DFT results

PtNi3Ge4 [Pm], +2.25% biaxial strain in the (100) plane by DFT-PBE → near-Fermi-level density of states (DOS, window half-width ≈ 0.2 eV) 0.375 states/eV per atom
HfZrSi2O8 [I-4m2] by PBE0@PBE → computed direct band gap 8.289 eV